crystal  space group  system  theory  remark  result
vacuum-separated Hf₀.₅Zr₀.₅O₂ (111) slab containing 5 cation planes and constructed from the nonpolar orthorhombic structure (space group Pbcn)  -  clean film at a biaxial strain of +3%, Hf planes alternating with Zr planes, indexed to a 4.9 × 5.7 × 5.2 Å bulk cell  r2SCAN+rVV10  this method missed its lab check; it may have no barrier to the lower form; only metastable  (d_1,2 − d_bulk)/d_bulk for cation planes numbered from the +P face 0.7 %; (d_2,3 − d_bulk)/d_bulk for cation planes numbered from the +P face 0.6 %; (d_3,4 − d_bulk)/d_bulk for cation planes numbered from the +P face 0.7 %; (d_4,5 − d_bulk)/d_bulk for cation planes numbered from the +P face 0.6 %
amorphous 2:1:1 indium-gallium-zinc oxide  -  O atom (neighbours Ga at 1.84 Å (which has 4 O), In at 2.13 Å (6 O), In at 2.19 Å (6 O); 2.58 Å from the defect) at interstitial H (charge -1; as H on metal; nearest metals In at 1.8 Å, Ga at 2.6 Å, Zn at 2.7 Å, Zn at 2.7 Å and In at 2.7 Å)  LAK on r2SCAN geometries  such values missed their lab check; a learned potential made the glass; usually not the lowest form at this charge; includes a lasting rearrangement of the glass  NQCC C_Q for ¹⁷O 4.22 MHz; η (EFG) 0.80
AlN  P63mc  ordered alloy with Fe on 1 of 8 Al sites, wurtzite structure, neutral Al7FeN8 cell of symmetry P3m1, in shear on (10-10) along [-12-10], other stresses relaxed  r2SCAN  -  ε⊥ (normal to the slip plane) at shear strain γ = 21% 2.8 %; ε⊥ (normal to the slip plane) at shear strain γ = 22.9% 3.2 %; ε⊥ (normal to the slip plane) at shear strain γ = 24.5% 3.4 %; ε⊥ (normal to the slip plane) at shear strain γ = 26.2% 3.7 %; ε⊥ (normal to the slip plane) at shear strain γ = 28% 3.9 %
Ga-Zn-O in the amorphous phase (Ga:Zn at. ratio 2:1)  -  O atom (bonded to 3 Ga and 1 Zn; to 2 Ga and 1 Zn without the defect; 2.08 Å from the defect) at an O vacancy holding two H (charge +2; as one H on metal and a hydroxyl; the missing O was bonded to 3 Ga; nearest metals Ga at 1.6 Å, Ga at 2.0 Å, Ga at 2.3 Å, Zn at 3.1 Å and Ga at 3.2 Å)  r2SCAN  not checked against measurements; a learned potential made the glass; without the cell's charged background, about 0.2 eV higher per unit of positive charge; with the core hole its sign may differ  initial-state O 1s binding energy relative to the average for oxygen in the defect-free film 0.98 eV; O 1s binding energy shift without final-state effects, relative to the same atom in the absence of the defect 1.30 eV
HfO₂ in the tetragonal P42/nmc structure with Y replacing 6.25% of the cations, charge-balanced by vacancies on 1.56% of the O sites  -  cell and ions relaxed to zero stress, single Hf₃₀Y₂O₆₃ SQS cell  r2SCAN  the tetragonal cell has distorted in this method  pseudocubic short-axis length 5.093 Å; intermediate edge length of the pseudocubic cell 5.101 Å; max(apc, bpc, cpc) 5.177 Å
hydrogen-terminated 4H-SiC(0001) with one Si-H bond per top-layer Si atom  -  etch step (*C)3SiH + HF(g) + HF(g) → (*C)3SiF + HF(g) + H2(g) (HF replacing H, with a second HF as the proton's relay), cell area 0.98 nm²  HSE06-D3(BJ)//r2SCAN+rVV10  r2SCAN+rVV10 missed its lab check on barriers; on the hexagonally stacked one of this polytype's two terraces  reaction barrier measured from the adsorbed initial state 1.68 eV; transition-state energy relative to the separated reactants 1.23 eV; reverse barrier from the adsorbed products 2.70 eV
tungsten disilicide  I4/mmm  free-standing [100] nanowire (d = 0.8 nm), 12-atom W₄Si₈ repeat unit, axial transport at 300 K  PBEsol on rescaled r2SCAN geometries  not checked against measurements; very sensitive to the Fermi level  G_ball 2.45 G₀; ballistic conductance per unit cross-sectional area 0.379 ×10¹⁵ S/m²; Sharvin conductance per unit area relative to the bulk value 2.79; (σ/τ)/(σ/τ)_bulk at equal constant τ 1.15
Si(100)-(2×1), with one H on each dimer atom  -  etch step (*Si)SiF3 → *SiF + SiF2(g) (SiF2 leaving; once the site has reacted with 2 HF), 1.18 nm² cell  ωB97M-V//r2SCAN+rVV10  r2SCAN+rVV10 missed its lab check on desorption  reaction energy to the separated products 1.92 eV; energy change on desorption of the gaseous product 0.38 eV
Si dangling bond with two Ge back bonds and one O back bond near the interface between a HfO₂/SiO₂ stack and Si₀.₇₅Ge₀.₂₅(001) strained to the Si lattice constant  -  0.4 Å into the Si0.75Ge0.25 from interface 4, the lower (001) face of Si0.75Ge0.25 against SiO2, total charge 0, reaction: among the atoms of Si-H + HCl, a step that breaks Si-H, O-H and Hf-Cl and forms Si-Cl and H-H  r2SCAN + transition-state theory with a kT/h prefactor  one path at one site in one model; a more direct path may be much lower; not checked against measurements  base-10 logarithm of the zero-point-corrected forward rate in s⁻¹ at 125 °C -11.4; base-10 logarithm of the zero-point-corrected forward rate in s⁻¹ at 400 °C -1.2
tetragonal hafnium oxide  -  Feᵢ, dopant-favourable growth limit, μ_Fe − μ_Fe(elemental) = 0 eV  r2SCAN with HSE06 band edges  a lower state may be missing; not checked against measurements  formation energy with the Fermi level at midgap 2.72 eV
wurtzite gallium nitride  -  Fᵢ–P_N pair, charge 0, spin 1/2, about Cs symmetry, nucleus: Ga with 4 N at 1.96 to 1.98 Å, 3.18 Å from the atom with the most spin  HSE06  this charge is never the stable one  CQ(⁶⁹Ga) -5.95 MHz; quadrupole asymmetry parameter 0.53; spin-up minus spin-down electron count in the atom's Voronoi cell -0.001 electrons; p-orbital spin population in the atom's PAW sphere -0.001 electrons
alpha-TeO2  P41212  As on Te's site  DD-RSH-CAM  the host's gap may be too wide; this method missed its lab check  (−/+) CTL above the VBM 1.91 eV; (−/+) CTL below the CBM 3.02 eV
H interstitial in amorphous Ga-Zn-O (Ga:Zn = 5:1)  -  model 3 (174 atoms/cell)  DD-PBE0 + transition-state theory with r2SCAN prefactors  a learned potential made the glass; the activation energy is too high, to judge by measurements  activation energy for defect diffusion (charge +1, 100–400 °C) 1.43 eV; log D0 (base 10, D0 in cm²/s) from the Arrhenius relation D = D0 exp(-Ea/kT), q = +1, 100 to 400 °C -0.9
CHC(O)CHCO adsorbate on Ru(10-11)  -  -  r2SCAN+rVV10//rev-vdW-DF2  the same calculation in rev-vdW-DF2 missed its lab check  formation energy relative to CH₄(g), H₂O(g) and H₂(g) 4.09 eV
reaction C2* → 2 C* on Si-terminated ZrSi2(021) (axes c < a < b)  -  -  harmonic transition-state theory on RPBE//rev-vdW-DF2  a much lower path may exist  log10(kf/s⁻¹) at 200 °C -8.0; log10(kf/s⁻¹) at 300 °C -4.3; log10(kf/s⁻¹) at 400 °C -1.8; lg(k_rev/s⁻¹) at 300 °C, site-normalised, unit coverages -9.4
activated complex in the gas-phase protolytic reaction between SiH₂I₂ and CH₃OH that yields SiH₂IOCH₃ and HI  -  singlet pathway  ωB97X-D3(BJ)  -  imaginary frequency ν‡ (absolute value) 88 cm-1; Σq_Hirshfeld (atoms of reactant 1) -0.28 e
amorphous SiO₂ with 4.1 OH/nm²  -  reaction O-H* + Ta(NMe2)5 → O-Ta(NMe2)4* + HNMe2 (Ta(NMe2)5 = pentakis(dimethylamido)tantalum) at a full inhibitor layer of bis(dimethylamino)dimethylsilane (bound by SiMe2(NMe2)2 + H* → SiC4H12N* + C2H7N; 2.1 per nm²), less one molecule per cell,, cell footprint 1.45 nm², gas pressure set to 10 Pa  transition-state theory on HSE06-D3(BJ)//r2SCAN+rVV10  not checked against measurements; one patch of a glass that a learned potential made; the reference layer relaxed to a lower form; the slab has a lower form; with estimated vibrations  Arrhenius activation energy of the reaction from the adsorbed state at 250 °C 0.44 eV; log10 of the forward rate constant from the adsorbed state (s⁻¹) at 250 °C 10.1; log kb (base 10, backward reaction, s⁻¹) at 250 °C 11.8; log10 of the reaction probability at 250 °C -1.3
InGaZnO₄ with an amorphous structure  -  H atom (neighbours Zn at 1.59 Å (which has 4 O), In at 2.15 Å (4 O); nearest O at 2.61 and 2.62 Å) at interstitial H (charge -1; as H on metal; nearest metals Zn at 1.6 Å, In at 2.1 Å, Zn at 2.8 Å, In at 3.0 Å and Ga at 3.3 Å)  r2SCAN  such values missed their lab check, which had only other elements; a learned potential made the glass; usually not the lowest form at this charge  ²H C_Q 0.066 MHz; η (EFG) 0.17
nickel monoaluminide  Pm-3m  Va_Ni  PBEsol + dilute-defect thermodynamics  not checked against measurements  E_f,eff (low T, stoichiometric composition) 0.66 eV
aluminum  Fm-3m  tensile loading in the [221] direction, uniaxial stress state  PBEsol  -  true stress at 15% elongation 5.70 GPa; true stress at 17.5% elongation 4.93 GPa
bare TiN(100)  -  reaction MoCl5 → MoCl5* (between the inhibitors) at a full inhibitor layer of aniline (bound by aniline → C6H6N* + ½ H2; 4.5 per nm²), 1.78 nm² cell, gas at 10 Pa  transition-state theory on r2SCAN+rVV10  not checked against measurements; from a constrained structure, not a true saddle; its electronic state is in doubt; the adsorbed precursor is ionized, so this holds only at about one per cell; the top may be a constrained point on the way into the layer; with estimated vibrations  Arrhenius activation energy of the reaction from the adsorbed state at 400 °C 1.25 eV; log₁₀ of the Arrhenius prefactor for the surface reaction starting from the adsorbed state, in s⁻¹, at 400 °C 12.2; log10 of the forward rate constant from the adsorbed state (s⁻¹) at 400 °C 2.8; log10 of the gross forward rate per site in s⁻¹ at 400 °C, not corrected for the reverse reaction -1.9
amorphous 5:1:3 indium-gallium-zinc oxide  -  In atom (bonded to 6 O; 3.74 Å from the defect) at an O vacancy (charge +2; the missing O was bonded to 4 In; nearest metals In at 2.1 Å, In at 2.4 Å, In at 2.5 Å, In at 2.6 Å and Zn at 3.7 Å)  HSE06 on r2SCAN geometries  such values missed their lab check, which had only other elements; a learned potential made the glass  indium-115 quadrupolar coupling C_Q -77 MHz
isolated neutral K–Sb atom pair  -  minimum-energy electronic state among those found  scalar-relativistic r2SCAN  -  HOMO energy at 0.25 Å -1.25 eV; HOMO energy at 0.3 Å -3.09 eV; HOMO energy at 0.35 Å -3.26 eV; HOMO energy at 0.4 Å -3.19 eV; HOMO energy at 0.45 Å -3.25 eV; HOMO energy at 0.5 Å -3.18 eV
an adatom of Au on free-standing monolayer GeSe (puckered)  -  -  r2SCAN+rVV10  not checked against measurements  neutral defect formation energy referenced to fcc Au 1.79 eV